## the gas-phase reaction Nb(SiMe3)Cl4 → NbCl4 + SiMe3
PBE0-D3(BJ) results
Nb-Si bond length to the leaving ligand in the reactant: 2.685 Å
total WMBO to the leaving ligand: 0.78
compliance-based force constant of the bond that breaks: 111 N/m
q_Bader(LG), reactant (LG = leaving group): 0.19 e
electronic dissociation energy to frozen fragments: 214 kJ/mol